Q: What does r²SCAN give for tetragonal Sr₅Au₂O₈ in I4/mmm (at 600 K)?
A: The frequency below which heat is carried in 100 nm grains (50%) is 66 cm-1 and the frequency below which heat is carried in 100 nm grains (90%) is 314 cm-1.

Q: What does r2SCAN+rVV10 give for monoclinic Sc₂VTe₄ in Cm (at 300 K)?
A: The frequency below which heat is carried in 100 nm grains (50%) is 53 cm-1 and the frequency below which heat is carried in 100 nm grains (90%) is 95 cm-1.

Task: estimate the r²SCAN result for triclinic Ho₂CuGe₄O₁₂ in P1̄ (at 600 K).
Answer: frequency below which heat is carried in 100 nm grains (50%) 60 cm-1 and frequency below which heat is carried in 100 nm grains (90%) 265 cm-1

Task: estimate the r²SCAN result for AgIn(SeO4)2 in C2/m (at 300 K).
Answer: frequency below which heat is carried in 100 nm grains (50%) 57 cm-1 and frequency below which heat is carried in 100 nm grains (90%) 214 cm-1